Simulation summary

rVV10 gives ZrBaO₃ (I4/mcm) (+1.5% biaxial strain in the (001) plane) (remark: doubtful) a strain-induced change in total energy of 6.042 meV/atom and an average of the two in-plane principal stresses (tension taken as positive) of 4.395 GPa.
PBEsol gives AuPd₂RhMg₄ (R3̄m) (-1% uniaxial strain along [0001]) a volume per atom of 15.6 Å^3/atom.
r2SCAN predicts that InB3Sb4 (Cm) has a theoretical density of 6.030 g/cc, an average distance from each atom to its closest neighbor of 2.344 angstrom, a unit cell dimension a of 13.10 angstrom, a lattice constant b of 3.890 angstrom, a unit-cell parameter c of 6.950 angstrom and an interaxial angle β in the conventional cell of 99.36 degrees.
r2SCAN gives W₃Ti (Immm) (on the lattice of TiCr3) a calculated band gap of 0.00 eV.